Calculated properties

GGA-PBEsol gives ScPt5Si (P4/mmm) a resistivity ρ at 300 K of 11.3 μΩ cm.